First-principles data

non-crystalline In–Ga–Zn oxide with [In]:[Ga]:[Zn] = 2:1:1, In atom (with a share of the trapped electrons; neighbours O at 2.10, 2.19, 2.20 and 2.24 Å; nearest metal In at 2.99 Å; 2.86 Å from the defect) at interstitial H (charge -1; as a hydroxyl; nearest metals Ga at 2.3 Å, Zn at 2.5 Å, In at 2.7 Å, In at 2.8 Å and Zn at 2.8 Å)
functional: LAK ΔSCF on r2SCAN geometries
remark: not checked against measurements; a learned potential made the glass; it may ionize in a larger cell; metals trap two of the electrons, and in HSE06 such forms are almost never as stable as charge +1; includes a lasting rearrangement of the glass; without the cell's charged background, about 0.2 eV higher per unit of positive charge
core-electron binding energy shift ΔCEBE of In 3d from the In mean in the defect-free film: -0.48 eV

insertion SiH<sub>2</sub>Cl<sub>2</sub>(g) + SiH<sub>2</sub>(g) → SiH<sub>2</sub>ClSiH<sub>2</sub>Cl(g)
functional: ωB97M-V//ωB97X-D3(BJ)
Eckart κ(T) for the highest transition state at T = 100 °C: 1
Eckart κ(T) for the highest transition state at T = 200 °C: 1
Eckart κ(T) for the highest transition state at T = 300 °C: 1
Eckart κ(T) for the highest transition state at T = 400 °C: 1